| compound | space group | case | theory | remark | result |
|---|---|---|---|---|---|
| pilsenite (Bi4Te3) | R-3m | Au substituting for Bi (6-fold site), 1 in 16 | AM05 | - | energy of substitution 1.03 eV |
| W2Mo5 | I4/mmm, #139 | - | HSE06 | doubtful: it includes the strain energy of another functional's geometry | heat of formation 0.00 eV/atom |
| Ca4BiTe2I | I4/mmm | (100) surface, 12.7 Å film | LDA | doubtful: it includes the strain energy of another functional's geometry | surface formation energy 0.43 J/m² |
| (100)-oriented Ru2Si surface | C2/m, #12 | 14.6 Å slab | HSE06 | - | theoretical E_gap 0.00 eV |